When tetrakis(dimethylamido)hafnium adsorbed on a full inhibitor layer of 1,2,4-triazole (bound by triazole + OH* → C2H2N3* + H2O; 3.4 per nm²), less one molecule per cell, on OH-terminated amorphous SiO2 (4.1 OH nm⁻²) (1.45 nm² periodic slab model) is calculated with transition-state theory on optB88-vdW//r2SCAN+rVV10 (remark: not checked against measurements; one patch of a glass that a learned potential made; the slab has a lower form; with estimated vibrations), the Arrhenius activation energy of molecular desorption (250 °C) is 1.22 eV, the log10 of the rate constant of molecular desorption in s⁻¹ (150 °C) is 7.8, the log10 of the rate constant of molecular desorption in s⁻¹ (250 °C) is 10.6 and the log10 of the rate constant of molecular desorption in s⁻¹ (350 °C) is 12.4.
When pentakis(dimethylamido)tantalum adsorbed on a full inhibitor layer of acetylacetone (enol) (bound by Hacac → C5H7O2* + ½ H2; 2.5 per nm²), less one molecule per cell, on pristine Ru(0001) (1.57 nm² periodic slab model) is calculated with transition-state theory on r2SCAN+rVV10 (remark: not checked against measurements; with estimated vibrations), the Arrhenius activation energy of molecular desorption (250 °C) is 1.06 eV, the log10 of the prefactor of molecular desorption in s⁻¹ (250 °C) is 19.6, the log10 of the rate constant of molecular desorption in s⁻¹ (150 °C) is 7.0, the log10 of the rate constant of molecular desorption in s⁻¹ (250 °C) is 9.5 and the log10 of the rate constant of molecular desorption in s⁻¹ (350 °C) is 11.1.
We ran transition-state theory on ωB97M-V//r2SCAN+rVV10 on acetic acid adsorbed on OH-terminated amorphous HfO2 (6.7 OH nm⁻²) (1.19 nm² periodic slab model) (remark: not checked against measurements; one patch of a glass that a learned potential made) and found that its Arrhenius activation energy of molecular desorption (250 °C) is 1.24 eV, its log10 of the rate constant of molecular desorption in s⁻¹ (150 °C) is 2.7, its log10 of the rate constant of molecular desorption in s⁻¹ (250 °C) is 5.6, its log10 of the rate constant of molecular desorption in s⁻¹ (350 °C) is 7.5 and its log10 of the rate constant of molecular desorption in s⁻¹ (450 °C) is 8.8.
We ran transition-state theory on ωB97M-V//r2SCAN+rVV10 on tetrakis(dimethylamido)hafnium adsorbed on a full inhibitor layer of butylamine (bound by BuNH2 → C4H11N*; 1.7 per nm²) on amorphous Si3N4, surface groups: 4.3 NH2/nm² + 4.3 NH/nm² (1.16 nm² periodic slab model) (remark: not checked against measurements; one patch of a glass that a learned potential made; the reference layer relaxed to a lower form; the slab has a lower form; with estimated vibrations) and found that its Arrhenius activation energy of molecular desorption (250 °C) is 1.40 eV, its log10 of the rate constant of molecular desorption in s⁻¹ (150 °C) is 7.3, its log10 of the rate constant of molecular desorption in s⁻¹ (250 °C) is 10.5 and its log10 of the rate constant of molecular desorption in s⁻¹ (350 °C) is 12.7.
When dimethylbis(methylcyclopentadienyl)hafnium adsorbed on a full inhibitor layer of aniline (bound by aniline → C6H6N* + ½ H2; 2.0 per nm²), less one molecule per cell, on pristine W(110) (1.48 nm² periodic slab model) is calculated with transition-state theory on rev-vdW-DF2//r2SCAN+rVV10 (remark: not checked against measurements; with estimated vibrations), the Arrhenius activation energy of molecular desorption (250 °C) is 1.28 eV, the log10 of the rate constant of molecular desorption in s⁻¹ (150 °C) is 4.9, the log10 of the rate constant of molecular desorption in s⁻¹ (250 °C) is 7.8 and the log10 of the rate constant of molecular desorption in s⁻¹ (350 °C) is 9.8.
We ran transition-state theory on ωB97M-V//r2SCAN+rVV10 on (ethylcyclopentadienyl)(pyrrolyl)ruthenium adsorbed on amorphous Al2O3 with 7.2 OH per nm² (1.11 nm² cell) (remark: not checked against measurements; one patch of a glass that a learned potential made; the slab has a lower form) and found that its Arrhenius activation energy of molecular desorption (250 °C) is 1.96 eV, its log10 of the rate constant of molecular desorption in s⁻¹ (150 °C) is -4.4, its log10 of the rate constant of molecular desorption in s⁻¹ (250 °C) is 0.1, its log10 of the rate constant of molecular desorption in s⁻¹ (350 °C) is 3.1 and its log10 of the rate constant of molecular desorption in s⁻¹ (450 °C) is 5.3.